Computed values

Calculations on ThAlPt2 (space group Cmcm) with MACE-MPA-0 (machine-learned potential) (remark: doubtful: the cell and its end members may not have kept one structure) yield an E_mix (ref. ThPt₃ and ThAl₃, both P63/mmc) of -205.8 meV per atom.